Simulation summary

Mg5 Sn2 (No. 72); r2SCAN; Bader partial charge averaged over Mg sites: 1.35 e; Bader partial charge averaged over Sn sites: -3.37 e
Mn3 Sn1 Zr2 (No. 194); r2SCAN; Bader partial charge averaged over Zr sites: 1.14 e; Bader partial charge averaged over Mn sites: -0.37 e; Bader partial charge averaged over Sn sites: -1.17 e
B4 Mo1 Ti3 W2 (No. 38); r2SCAN; Bader partial charge averaged over Ti sites: 1.27 e; Bader partial charge averaged over W sites: 0.27 e; Bader partial charge averaged over Mo sites: 0.42 e; Bader partial charge averaged over B sites: -1.19 e
I1 O1 Pa1 Se1 (No. 160); r2SCAN+rVV10; Bader partial charge averaged over Pa sites: 2.48 e; Bader partial charge averaged over O sites: -1.22 e; Bader partial charge averaged over Se sites: -0.81 e; Bader partial charge averaged over I sites: -0.46 e
C12H20CuN12Na2O18 (No. 2); r2SCAN+rVV10; Bader partial charge averaged over Na sites: 0.91 e; Bader partial charge averaged over Cu sites: 1.19 e; Bader partial charge averaged over C sites: 1.99 e; Bader partial charge averaged over O sites: -1.26 e; Bader partial charge averaged over N sites: -1.34 e; Bader partial charge averaged over H sites: 0.59 e
Au3 P7 Sn1 (No. 11); r2SCAN; Bader partial charge averaged over Au sites: -0.21 e; Bader partial charge averaged over Sn sites: 0.99 e; Bader partial charge averaged over P sites: -0.05 e
Ca1 La1 Rh1 (No. 166); r2SCAN+rVV10; Bader partial charge averaged over Ca sites: 1.04 e; Bader partial charge averaged over La sites: 0.94 e; Bader partial charge averaged over Rh sites: -1.98 e
Ag3 Cs4 F12 Sr1 (No. 229); r2SCAN; Bader partial charge averaged over Cs sites: 0.92 e; Bader partial charge averaged over Ag sites: 1.23 e; Bader partial charge averaged over Sr sites: 1.69 e; Bader partial charge averaged over F sites: -0.75 e